DFT results

| Compound | Case | Method | Remark | Result |
|---|---|---|---|---|
| clean iridium (111) surface | reaction F* + BF2* → BF3 (ligand's removal by a reducing agent's fragment; following BF3 → BF2* + F*; the grafted B is bonded to one Ir of the surface), 1.02 nm² simulation cell | RPBE//r2SCAN+rVV10 | not checked against measurements | reaction energy with products at infinite separation -1.35 eV; reaction energy with products still adsorbed -1.15 eV; desorption energy of the gaseous product -0.21 eV |
| pristine tungsten (100) surface | one impact of a neutral 25 eV He atom, incident at 90° to the surface plane, undeflected path 1.87 and 0.60 Å from W atoms at the top and 1.5 Å below it, respectively, target temperature 0 K, depth increasing inward from the highest host atom | r2SCAN molecular dynamics | one trajectory, not a mean | kinetic energy (KE) of the bombarding particle after 0.4 fs 24.91 eV; kinetic energy (KE) of the bombarding particle after 2.3 fs 24.73 eV; kinetic energy (KE) of the bombarding particle after 4.1 fs 24.30 eV; kinetic energy (KE) of the bombarding particle after 6.1 fs 23.40 eV; kinetic energy (KE) of the bombarding particle after 8 fs 21.76 eV; kinetic energy (KE) of the bombarding particle after 10.1 fs 17.96 eV |
| clean Si(001)-2×1 | band of the wag of SiH2 bonded to C and Si (mixed with the rock of CH3 bonded to Si; one mode per cell) at the reacting site after the step SiH3CH3(g) → SiH2CH3* + H* (at the two atoms of one dimer (bare Si and bare Si)), 2.4 nm² cell | rev-vdW-DF2 | not checked against measurements; the product may have lower forms | integrated IR absorption intensity per cell, polarised along the surface normal 7.4 km/mol |
| (0001) surface of β-Si3N4 terminated by OH (6.0 nm⁻²) and NH (6.0 nm⁻²) | etch step (*N)2SiF2 + HF(g) + NH3(g) → (*N)SiF3 + *NH + NH3(g) (HF breaking the Si-N back bond, with NH3 as the proton's relay; once the site has reacted with 1 HF; the site also has a dative bond to *NH2), lateral cell size: 1.50 nm² | r2SCAN+rVV10 | one edge is a state of the slab's back; the surface is metastable, as it has a lower form | HOMO level of the slab before the etch step (E_vac = 0) -6.40 eV; slab LUMO energy vs. vacuum before the reaction step -1.77 eV; slab HOMO energy vs. vacuum after reaction, with any gas-phase product removed -6.21 eV; E_LUMO of the reacted slab (E_vac = 0, any gas product removed) -1.58 eV |
| gaseous PdH2 | name: palladium dihydride | PBE0-D3(BJ)//ωB97X-D3(BJ) | not checked against measurements | anion vertical detachment energy 2.65 eV |
| the gas-phase reaction MoF5 → MoF4 + F | - | ωB97M-V//PBE0-D3(BJ) | - | BDE_298 386.5 kJ/mol; reaction free energy at 298 K and 1 bar 345 kJ/mol; reaction free energy at 500 K and 1 bar 317 kJ/mol; reaction free energy at 700 K and 1 bar 290 kJ/mol |
| bare TiN(100) | Si atom (in H9NSi3; bonded to 2 H and N, and to N of the surface) of reacted trisilylamine (rearranged), coverage 0.86 per nm² | PBEsol ΔSCF on r2SCAN+rVV10 geometries | not checked against measurements; other products may be lower | shift in Si 2p3/2 binding energy from that of Si bonded to 3 H and N in SiH3(NSi2H6) vapor, after adding the surface's pre-adsorption work function -2.51 eV |
| Al(N(CH3)3) adsorbed on Mo(110) | - | r2SCAN+rVV10//rev-vdW-DF2 | the same calculation in rev-vdW-DF2 missed its lab check | formation energy referenced to solid Al and gas-phase CH4, NH3 and H2 0.80 eV |
| polar orthorhombic (Pca21) Hf0.5Zr0.5O2 with Cd on 3.12% of the cation sites and compensating vacancies on 1.56% of the O sites | stress-free, one quasi-random Zr16Hf15CdO63 cell, uniform polarization reversal with the polar and spacer layers swapping roles | r2SCAN | the same calculation in r2SCAN+rVV10 missed its lab check; another path to the same state is lower; real films switch at far lower fields | intrinsic E_c from the steepest slope of the path (forward) 14.0 MV/cm; backward intrinsic coercive field (maximum-slope estimate from the switching path) 13.4 MV/cm |
| Cu(acac)2 adsorbed on Al-terminated θ-CuAl2(001) precovered with 1.1 acac per nm² | 1.83 nm² cell, acac: acetylacetonate | r2SCAN+rVV10//rev-vdW-DF2 | the same calculation in rev-vdW-DF2 missed its lab check on clean surfaces; it may split as it lands | adsorption energy (negative values indicate binding) -4.87 eV |
| amorphous SiO2 surface with an OH density of 4.1 nm⁻² | reaction O-H* + AlCl3 → O-AlCl2* + HCl at a full inhibitor layer of (dimethylamino)trimethylsilane (bound by SiMe3(NMe2) + H* → SiC3H9* + C2H7N; 2.8 per nm²), 1.45 nm² periodic slab model | HSE06-D3(BJ)//r2SCAN+rVV10 | not checked against measurements; one patch of a glass that a learned potential made; the slab has a lower form | apparent activation energy relative to the separated reactants 0.48 eV; activation energy E_a referenced to the adsorbed state 1.44 eV; increase in TS energy caused by the inhibitor, relative to the uninhibited surface, each at its best site 1.62 eV; reaction energy from the separated reactants to the separated products -0.50 eV |
| clean (-111) surface of monoclinic ZrO2 | ordered monolayer of the sulfonic acid C8H18O3S (R-SO3H → RSO3* + H*, R = octyl, H* on a surface anion), surface density 2.25 molecules per nm², 1 in each cell | r2SCAN+rVV10 on rev-vdW-DF2 geometries | this kind of calculation missed its lab check; such changes were mostly too negative | surface-dipole contribution to the work function change on coating (vacuum-level step, no band bending) -1.09 eV |